{"formula": "GeTi3O8", "sg": "P312, no. 149", "case": "under uniaxial strain of -3% in the [0001] direction", "xc": "PBEsol", "energy relative to the unstrained structure [meV per atom]": 4.669, "uniaxial stress σ (positive in tension) [GPa]": -2.078}
{"formula": "sphalerite-type cadmium selenide", "case": "+1% equibiaxial strain in (001)", "xc": "bond-order (force field)", "energy relative to the unstrained structure [meV per atom]": 1.119, "avg. in-plane stress (+ = tension) [GPa]": 0.623}